GGA-PBEsol predicts that the band of the torsion of OH bonded to Ge (2 modes per cell) on Ge(100)-2×1 saturated with one OH and one H per dimer (OH groups aligned on one side of the row) (1.3 nm² per periodic cell) has an intensity-weighted band center in the harmonic approximation of 279 cm⁻¹.
rev-vdW-DF2 gives the band of the antisymmetric Si-C stretch of CH3 bonded to Si (mixed with the rock of CH3 bonded to Si; skeletal bend at Si bonded to two C, N and O; one mode per cell) at the reacting site before the step O-H* + O-SiMe2(NMe2)* → (O)2SiMe2* + HNMe2 (earlier: SiMe2(NMe2)2 binds at O-H and loses NMe2 as HNMe2) on SiO2 (amorphous, surface OH: 4.1 nm⁻²) (1.5 nm² per periodic cell) (remark: such values missed their lab check in r2SCAN+rVV10; one small patch, and a learned potential made the glass) a wave number (harmonic) of 789 cm⁻¹.
HSE06 at r2SCAN's lattice predicts that the Zr_Hf-Si_Hf complex in baddeleyite-type HfO2 (charge 0, C1 symmetry, local vibrational mode: the highest of 2, mainly a stretch of O-Si) (remark: its lab check passed, but had no case like this; the structure may be metastable in r2SCAN) has a wave number within the harmonic approximation of 944 cm⁻¹.
GGA-PBEsol gives the band of the O-H stretch of OH bonded to Si (one mode per cell) at the reacting site before the step O-H* + SiMe3(NMe2) → O-SiMe3* + HNMe2 on Si(100)-(2×1), with one OH and one H on each dimer, and every OH on the same side of the row (1.2 nm² cell) a wave number (harmonic) of 3676 cm⁻¹.
rev-vdW-DF2 gives the band of the umbrella of CH3 bonded to O (3 modes per cell) at the reacting site after the step N-H* + Hf(OMe)4 → N-Hf(OMe)3* + MeOH on β-Si3N4(0001) with NH2 and NH coverages of 6.0 and 6.0 nm⁻² (1.5 nm² per periodic cell) (remark: such values missed their lab check in r2SCAN+rVV10; the product may have lower forms) an intensity-weighted band center in the harmonic approximation of 1417 cm⁻¹.
r2SCAN+rVV10 predicts that the band of the bend of OH bonded to two Al (mixed with the bend of OH bonded to two Al and Hf; the higher in wavenumber of 2 such; 5 modes per cell) at the reacting site after the step O-H* + HfI4 → O-HfI3* + HI on hydroxylated α-Al2O3(0001), with 15.3 bridging OH per nm² (1.4 nm² cell) (remark: such values missed their lab check in r2SCAN+rVV10; the product may have lower forms) has an intensity-weighted band center in the harmonic approximation of 900 cm⁻¹ and a harmonic frequency with H replaced by D of 703 cm⁻¹.